Q: What does PBE0-D3(BJ)//ωB97X-D3(BJ) give for the gas-phase dissociative ionization e⁻ + RuBr(CO)3 → RuBr(CO)2 + CO⁺ + 2 e⁻ (remark: not checked against measurements)?
A: The thermochemical threshold energy at 0 K is 15.31 eV.

Task: estimate the ωB97M-V/C-PCM//B3LYP-D4 result for the Si–N bond-breaking reaction between OH⁻ and a cluster mimicking silicon nitride (Si(NH2)2F-NHSiH3) under aqueous conditions (1 M etchant, 4 more waters treated explicitly, associative channel) (remark: this method missed its lab check).
Answer: Gibbs energy of the reactant complex relative to the separated reactants (25 °C) 32.4 kJ/mol, Gibbs energy of the first transition state relative to the separated reactants (Si-O forms, 25 °C) 58.7 kJ/mol, Gibbs energy of the first intermediate relative to the separated reactants (adduct, 25 °C) -10.0 kJ/mol, Gibbs energy of the second transition state relative to the separated reactants (H transfer, 25 °C) 24.6 kJ/mol, Gibbs energy of the second intermediate relative to the separated reactants (adduct, 25 °C) 25.9 kJ/mol and Gibbs energy of the product complex relative to the separated reactants (25 °C) -24.4 kJ/mol

Task: estimate the HSE06 result for monoclinic (P21/c) HfO2 with uncompensated vacancies on 1.56% of the O sites (stress-free, Hf32O63 cell) (remark: not checked against measurements).
Answer: mean static permittivity (at fixed strain) 16.9, mean optical permittivity 4.40, lowest principal static permittivity (at fixed strain) 14.2, middle principal static permittivity (at fixed strain) 17.4 and highest principal static permittivity (at fixed strain) 19.2

Task: estimate the harmonic transition-state theory on RPBE//rev-vdW-DF2 result for the elementary step CH3OH* + * → CH3O* + H* on Mo(110).
Answer: log10 of the forward rate constant in s⁻¹ (200 °C) 9.8, log10 of the forward rate constant in s⁻¹ (300 °C) 10.3, log10 of the forward rate constant in s⁻¹ (400 °C) 10.6, log10 of the backward rate constant in s⁻¹ (300 °C, per site at unit coverages) -1.0 and log10 of the reaction probability per collision from the gas (300 °C) -3.7

Q: What does HSE06 give for N_O in amorphous In-Ga-Zn-O (In:Ga:Zn = 5:1:6) (O site, first coordination shell in the undefected structure: 2 Zn (1.90, 1.93 Å) + 1 In (2.09 Å)) (remark: a learned potential made the glass; not checked against measurements, and a related check on crystals missed; the RPA puts such levels lower in energy; one site in one model)?
A: The transition level below conduction band (+1/-1) is 0.65 eV.

Q: What does r2SCAN+rVV10 give for Ce-alloyed polar Pca2₁ Hf0.5Zr0.5O2 with Ce on 6.25% of cation sites ((001)-oriented film, ε = -3% (biaxial), one Hf15Zr15Ce2O64 special quasirandom structure, monodomain, x1 along the long cell axis, x3 along P referenced to fluorite) (remark: not checked against measurements)?
A: The elastic constant C44 is 95 GPa, the elastic constant C55 is 104 GPa and the elastic constant C66 is 153 GPa.

Q: What does r2SCAN+rVV10 give for ZrO2 in the monoclinic P21/c phase with cation-site fractions of 6.25% Al and 3.12% Ge and a compensating O-site vacancy fraction of 1.56% (fully relaxed, single Zr29Al2GeO63 SQS)?
A: The mean Born effective charge of Al is 3.41 e, the mean Born effective charge of Zr is 5.23 e, the mean Born effective charge of Ge is 4.48 e and the mean Born effective charge of O is -2.59 e.

Task: estimate the PBEsol + Boltzmann transport with a constant mean free path result for NaTl-type LiGa (crystal structure from r2SCAN) (remark: the same calculation in r2SCAN missed its lab check; may not be converged).
Answer: ordinary weak-field Hall coefficient at 295 K (negative if electron-like) -7.41 ×10⁻¹⁰ m³/C

Task: estimate the binary-encounter-Bethe (BEB) theory on Hartree-Fock orbitals with an ωB97M-V threshold result for gaseous BiCl2 (name: bismuth dichloride) (remark: not checked against measurements).
Answer: peak total electron-impact ionization cross section 10.9 Å² and electron energy at the peak of the ionization cross section 62 eV

Q: What does PBE0-D3(BJ)//ωB97X-D3(BJ) give for the gas-phase ion-pair formation e⁻ + MoCp(CO)(NO) → MoCp(CO)⁺ + NO⁻ + e⁻ (remark: not checked against measurements)?
A: The thermochemical threshold energy at 0 K is 9.54 eV.

Task: estimate the r2SCAN-D4//PBE0-D3(BJ) result for the gas-phase reaction Si(tBu)Cl3 → SiCl3 + tBu.
Answer: bond dissociation enthalpy at 298 K 315.9 kJ/mol

Task: estimate the harmonic transition-state theory on rev-vdW-DF2 result for the reaction Al(CH3CH(CH2)CH3)(acac)* → Al(acac)* + CH3CH(CH2)CH3* on Al/Rh-terminated RhAl(110) (acac: acetylacetonate) (remark: this method missed its lab check on barriers).
Answer: log10 of the forward rate constant in s⁻¹ (200 °C) 4.3, log10 of the forward rate constant in s⁻¹ (300 °C) 6.2, log10 of the forward rate constant in s⁻¹ (400 °C) 7.5 and log10 of the backward rate constant in s⁻¹ (300 °C, per site at unit coverages) 6.2

Task: estimate the TASK result for the strontium silver silicide SrAg2Si2 (I4/mmm) (remark: not checked against measurements).
Answer: product ρλ of resistivity and mean free path (constant mean free path, along a) 17.6 ×10⁻¹⁶ Ω m², product ρλ of resistivity and mean free path (constant mean free path, along c) 12.4 ×10⁻¹⁶ Ω m² and product ρλ of resistivity and mean free path (constant mean free path, averaged over directions) 15.4 ×10⁻¹⁶ Ω m²

Task: estimate the HSE06 on r2SCAN geometries result for an O atom (bonded to 1 In, 1 Ga and 1 Zn; 2.00 Å from the defect) at interstitial H (charge +1; as a hydroxyl; nearest metals Ga at 2.3 Å, Zn at 2.5 Å, In at 2.6 Å, Ga at 2.8 Å and Zn at 3.4 Å) in low-density amorphous InGaZnO4 (5.24 g/cm³) (remark: such values missed their lab check; a learned potential made the glass; includes a lasting rearrangement of the glass).
Answer: quadrupole coupling C_Q of ¹⁷O 4.63 MHz

Q: What does PBE0-D4//rev-vdW-DF2 give for the sublimation Ga2(dmae)2Cl4(s) → Ga2(dmae)2Cl4(g) (2 formula units per primitive cell of the P21/c molecular crystal) (remark: the same calculation in rev-vdW-DF2 missed its lab check on differences between like compounds)?
A: The static sublimation energy (no vibrations) is 139.5 kJ/mol, the sublimation enthalpy at 298 K is 134.3 kJ/mol and the D4 dispersion part of the static sublimation energy is 120.0 kJ/mol.

Q: What does PBEsol give for Nd/Ta co-substituted anatase TiO2 with 1 Nd and 1 Ta on the Ti sublattice per 8 f.u. (lowest in energy of the arrangements tried, cell shape and volume relaxed, space group P1, parent anatase cell axes with a ≤ b) (remark: not checked against measurements; the cell is polar, so this may be a frozen ferroelectric's response; includes local shifts around the defects)?
A: The ionic polarization from formal charges is 5.7 μC/cm².

Q: What does r2SCAN+rVV10 give for a free-standing (010) film of 6 cation layers cut from antipolar orthorhombic (Pbca) ZrO2 (indexed on a 10.1 × 5.3 × 5.1 Å cell, with 2 × (O replaced by 2 F) on each face per 51 Å² cell) (remark: the same calculation in HSE06 missed its lab check; the k-mesh can miss a band edge)?
A: The ionisation energy (from the bulk band edge, mean of both faces) is 8.32 eV.

Q: What does transition-state theory on ωB97M-V//r2SCAN+rVV10 (no better than guessing on published processes) give for the initial uptake of tricarbonyl(trimethylenemethane)ruthenium with no inhibitor on Si0.5Ge0.5(100)-(2×1), with one H on each dimer atom versus amorphous SiO2 with 4.1 OH per nm² (precursor partial pressure 10 Pa) (remark: r2SCAN+rVV10 missed its lab check on sticking probabilities; first steps on ideal surfaces, not a film's selectivity; one patch of a glass that a learned potential made; the limits are for a further step that takes 1 s or no time; the reference surface relaxed to a lower form; the slab has a lower form; this approach missed its lab check on selectivity; uptake on H-terminated SiGe is rough)?
A: The lower limit of log10 of the uptake rate on H-terminated SiGe over that on SiO2 (350 °C) is -8.6 and the upper limit of log10 of the uptake rate on H-terminated SiGe over that on SiO2 (350 °C) is -5.8.

Q: What does PBEsol on HSE06 geometries give for an O atom occupying a C lattice site complexed with the F interstitial in 4H-carborundum (4H polytype, charge 0, spin 1/2, on the quasi-cubic site of C, about Cs symmetry, nucleus: Si with 4 C at 1.87 to 1.89 Å, 2.73 Å from the atom with the most spin, mean of 2 alike)?
A: The net spin on the atom (in its Voronoi cell) is 0.049 electrons.

Task: estimate the ωB97X-D3(BJ) result for an intermediate in the gas-phase ligand-exchange reaction CuI + Zn(C2H5)2 → Cu(C2H5) + Zn(C2H5)I (off-path singlet with both the original and the newly formed bonds).
Answer: entropy at 298 K and 1 bar relative to the separated reactants -149.4 J/(mol K), Cu-Zn distance (additional bond between the two reactants) 2.34 Å, Cu-Zn Mayer bond order (additional bond between the two reactants) 0.26 and total Hirshfeld charge on the first reactant's atoms 0.02 e

Task: estimate the ωB97M-V//ωB97X-D3(BJ) result for the gas-phase dissociation Ti(NEtMe)⁻ → Ti + NEtMe⁻ (remark: not checked against measurements; a ground state's spin is unsure).
Answer: dissociation energy at 0 K 2.85 eV

Task: estimate the r2SCAN+rVV10//rev-vdW-DF2 result for splitting off of C from adsorbed CHC, leaving adsorbed CH, on Si-terminated tetragonal MoSi2(112) (remark: not checked against measurements; the surface itself rearranges).
Answer: reaction energy (each species adsorbed separately) 0.64 eV

Q: What does ωB97M-V//ωB97X-D3(BJ) give for the gas-phase dissociation VCl3(NMe2)⁺ → VCl2(NMe2)⁺ + Cl (remark: not checked against measurements; the double hybrid and the other functionals disagree; spin-contaminated)?
A: The dissociation energy at 0 K is 2.78 eV.

Task: estimate the RPBE ΔSCF on r2SCAN+rVV10 geometries result for a C atom (in C9H9O3Ru; bonded to 3 C and Ru; one of 2 alike) of the adsorbed product of the step Ru(dmbd)(CO)3 → C9H9O3Ru* + H* (Ru(dmbd)(CO)3 dissociates at a C-H bond of one of the diene's methyls; dmbd = 2,3-dimethylbutadiene) on bare Pt(111) surface (surface concentration Γ = 0.94 nm⁻²) (remark: its lab check passed, but had no case like this; the program warned about the relaxation's electronic state; the product may have lower forms).
Answer: core-level C 1s binding energy (from the Fermi level, calibrated to one measured line) 284.31 eV